DFT results

A (001)-oriented surface of Ga₂GeSe (space group I4̄2d, No. 122) (terminated by half a plane of Ga, with GeSe beneath, from the bulk band edges) was studied in r2SCAN, where its conduction band minimum below the vacuum level equals 4.02 eV.

A (101)-oriented surface of lithium zinc fluorosulfate (space group Pnma, No. 62) (terminated by O (out of S₂O₂), with SF (out of SOF) and O beneath, from the bulk band edges) was studied in HSE06, where its conduction band minimum below the vacuum level equals 2.99 eV.

Within HSE06, a (112̄0)-oriented surface of ordered Mg₀.₅Hg₀.₅Se (space group R3m, No. 160) (MgHgSe₂-terminated, with MgHgSe₂ beneath, from the bulk band edges) is found to have a conduction band minimum below the vacuum level of 4.88 eV.

Within HSE06, a (110)-oriented surface of ordered CuIn₀.₅Ga₀.₅Te₂ (space group I4̄, No. 82) (Te-terminated, with CuGa beneath, from the bulk band edges) is found to have a conduction band minimum below the vacuum level of 3.95 eV.

Within r²SCAN+U, a (010)-oriented surface of orthorhombic chromium orthovanadate (space group Cmcm, No. 63) (terminated by half a plane of Cr, with 2 O beneath, from the bulk band edges) is found to have a conduction band minimum below the vacuum level of 5.52 eV.

Within HSE06, a (112̄0)-oriented surface of ordered Mg₀.₅Hg₀.₅O (space group R3̄m, No. 166) (MgHgO₂-terminated, with MgHgO₂ beneath, from the bulk band edges) is found to have a conduction band minimum below the vacuum level of 3.27 eV.

A (100)-oriented surface of silver monofluorophosphate (space group C2/c, No. 15) (terminated by O (out of OF), with P, O, F (out of OF) and Ag beneath, from the bulk band edges) was studied in r2SCAN, where its conduction band minimum below the vacuum level equals 5.92 eV.

A (100)-oriented surface of MoSb₂O₆ (space group P1̄, No. 2) (Sb-terminated, with O and O beneath, from the bulk band edges) was studied in r2SCAN, where its conduction band minimum below the vacuum level equals 4.13 eV.

The (100) surface of Ba2ZnSe3 (space group Pnma) (ending in half a plane of Ba over Se, from the bulk band edges) was studied in HSE06, where its conduction band minimum below the vacuum level equals 2.29 eV.

Within r²SCAN+rVV10, a (100)-oriented surface of ethylenediammonium tetrachlorocadmate (space group P2₁/c, No. 14) (Cl-terminated, with Cd beneath, from the bulk band edges) is found to have a conduction band minimum below the vacuum level of 3.55 eV.

The (001) surface of Mg7NiO8 (space group P4/mmm) (ending in MgNiO2 over Mg2O2, from the bulk band edges) was studied in HSE06, where its conduction band minimum below the vacuum level equals 0.66 eV.

A (110)-oriented surface of Ba₅Ir₂O₁₀ (space group C222₁, No. 20) (terminated by half a plane of Ba₄O₂, with O beneath, from the bulk band edges) was studied in r2SCAN, where its conduction band minimum below the vacuum level equals 3.17 eV.